rhombohedral BiAlO<sub>3</sub> (space group R3c)
functional: DFT (PBEsol)
elastic constant C44: 68.95 GPa

ordered Sn<sub>0.5</sub>Ge<sub>0.5</sub>(11-20) (space group P6<sub>3</sub>mc), 8.6 Å thick hydrogen-passivated film
functional: PBE+D3(BJ)
electron affinity: 3.53 eV

InGaAl₂O₆ (indium gallium aluminum oxide) (space group Cm), neutral Ga-on-Al antisite defect (Ga_Al) (4-fold site), vs. pure elements, 30 atoms/cell
functional: DFT (PBE)
formation energy: 2.71 eV

ordered Hg<sub>0.5</sub>Zn<sub>0.5</sub>O(11-20) (space group P3m1), 5.1-Å-thick slab
functional: PBE0+D3(BJ)
computed band gap: 3.54 eV